Within optB88-vdW, C14 YMg₂ is found to have a density of states within about 0.4 eV of the Fermi level of 1.119 states/eV per atom.

A Ni_Co center (next to 2 Co, 2 Fe and 8 Pt) in Pt₂CoFe (Cmmm) (12.5% Ni-doped) was studied in PBEsol, where its density of states within about 0.4 eV of the Fermi level equals 1.005 states/eV per atom, its spin polarisation near the Fermi level equals -45.39 %, its net spin moment of the cell equals 43.19 μB and its largest spin moment on one atom equals 3.003 μB.

Si4Ge3C (P-43m) was studied in PBE, where its density of states within about 0.4 eV of the Fermi level equals 0.082 states/eV per atom.

A V_C⁰ center in Ca₂Si₃C (R32) (24 atoms/cell) was studied in r2SCAN, where its density of states within about 0.4 eV of the Fermi level equals 0.250 states/eV per atom.

Within rSCAN, a vanadium dopant on a Ti site in CoMnTi₂ (Fm3̄m) (1/16 substitution) is found to have a density of states within about 0.4 eV of the Fermi level of 0.483 states/eV per atom.

Within rSCAN, Bi substituting for Ge in GeSi2C2Sn (I-4m2) (1 in 5) is found to have a density of states within about 0.4 eV of the Fermi level of 0.110 states/eV per atom.

Within PBEsol, a V_C⁰ center (site 1 of 3) in a sheet of PbSi₃C₃Sn (32 atoms/cell) (remark: doubtful) is found to have a density of states within about 0.4 eV of the Fermi level of 0.119 states/eV per atom.

A Ga_Co center in Al₃Ni₂Co (P3̄m1) (1/6 substitution) was studied in PBEsol, where its density of states within about 0.4 eV of the Fermi level equals 0.508 states/eV per atom.